{"formula": "(100)-oriented PdHf₂Ge₂ surface", "sg": "No. 127", "case": "9.8-Å-thick slab", "xc": "mBEEF", "DOS within ~0.2 eV of EF [states/eV per atom]": 0.578}
{"formula": "(112̄0)-oriented SnFeLa₂O₆ surface", "sg": "No. 148", "case": "11.6-Å-thick slab", "xc": "DFT-PBEsol", "remark": "not the ground state", "maximum atom-resolved spin moment [μB]": 3.663}
{"formula": "CuRh₂Hf", "sg": "No. 123", "case": "Oᵢ (q = 0) defect, 32 atoms per supercell, pure elements as reference", "xc": "DFT (LDA)", "remark": "doubtful: it includes the strain energy of another functional's geometry", "ΔEf [eV]": -1.78}
{"formula": "NbS₂", "case": "P_S defect in a sheet, on 1 of 24 sublattice sites", "xc": "DFT-r2SCAN", "a [Å]": 3.412, "z_max − z_min of the atomic positions [Å]": 3.156, "avg. dopant–NN distance (3 neighbors) [Å]": 2.462, "areal strain based on area per atom [%]": 1.045}
{"formula": "Co₂Y₅Si", "sg": "No. 69", "case": "Ca_Y defect (5-fold site), on 1 of 20 sublattice sites", "xc": "optB88-vdW", "remark": "doubtful: it includes the strain energy of another functional's geometry", "substitutional energy [eV]": 0.49}
{"formula": "(112̄0)-oriented SnPbPo₂ surface", "sg": "No. 166", "case": "9.2-Å-thick slab", "xc": "BEEF-vdW", "IP [eV]": 4.57}
{"formula": "Ti₃TaP₄", "sg": "No. 5", "xc": "PET-OMat-S (machine-learned potential)", "transverse sound velocity vt of the polycrystalline aggregate [km s⁻¹]": 3.614, "Debye temperature ΘD from the average sound velocity [K]": 479.0}
{"formula": "Al4Zr4Te3Se", "sg": "I4mm", "xc": "DFT-PBEsol", "atomic volume [Å³ per atom]": 21.9}
{"formula": "MoCo3Si5", "sg": "P3m1", "case": "(11-20) surface, 7.5 Å film", "xc": "MGGAC", "theoretical energy gap [eV]": 0.00}
{"formula": "Pb2CoWO6", "sg": "C2/m", "case": "Cr substituting for Co, 1 in 4", "xc": "DFT-r2SCAN", "remark": "not the ground state", "net spin magnetisation per cell [μB]": 11, "maximum atom-resolved spin moment [μB]": 2.572}
{"formula": "Rh8In", "sg": "I4/mmm", "xc": "DFT (LDA)", "E_form [eV per atom]": -0.01}
{"formula": "Ni₆Fe₆Co₃Mn", "sg": "No. 107", "xc": "HSE03", "remark": "doubtful: it includes the strain energy of another functional's geometry", "ΔE_mix vs. P4mm Mn₂Fe₃Ni₃ and P4mm Co₂Fe₃Ni₃ [meV/atom]": 27.91}
{"formula": "Hg₂Ag₂Au₃Mg₂", "sg": "No. 8", "xc": "DFT-r2SCAN", "atomic volume [Å³ per atom]": 18.3}
{"formula": "WTaS₄", "sg": "No. 59", "case": "V_S (q = 0) defect (next to 2 Ta and 1 W), 24 atoms per supercell, pure elements as reference", "xc": "rev-vdW-DF2", "remark": "doubtful: it includes the strain energy of another functional's geometry", "ΔEf [eV]": 3.26}
{"formula": "CdZn7O8", "sg": "Pmm2", "case": "F substituting for O (site 1 of 5), 1 in 16", "xc": "DFT-r2SCAN", "a [Å]": 3.267, "cell parameter along the b axis [Å]": 13.23, "c [Å]": 4.625, "avg. dopant–NN distance (4 neighbors) [Å]": 2.182, "volumetric strain based on volume per atom [%]": 1.851}
{"formula": "(112̄0)-oriented Ni₂Co₃ surface", "sg": "No. 166", "case": "3.7-Å-thick slab", "xc": "DFT-r2SCAN", "magnetization M [μ_B/atom]": 1.50}